Simulation summary

Formula  Space group  Case  Functional  Remark  ⁹¹Zr anisotropic hyperfine coupling constant b (A∥ = a + 2b) [MHz]
monoclinic ZrO2  P21/c  N on O's site next to N on O's site, charge +2, spin 1, on the O site with 3 Zr at a mean 2.09 Å and the O site with 3 Zr at a mean 2.09 Å, about C1 symmetry, nucleus: Zr with 6 O at 2.03 to 2.31 Å and 1 N at 2.35 Å, 3.13 Å from the atom with the most spin  DD-PBE0 on HSE06 geometries  the ground state is unsure; the isotropic part lacks core polarization  -3.80
ordered Hf₀.₅Zr₀.₅O₂  Pc, monoclinic  substitutional W on the Hf site, polar orthorhombic phase, Hf and Zr in alternate (001) planes, charge 0, spin 1, about C1 symmetry, nucleus: Zr with 7 O at 2.04 to 2.26 Å, 3.44 Å from the atom with the most spin  PBEsol on HSE06 geometries  hardly checked against measurements for such a metal; the isotropic part lacks core polarization  -0.28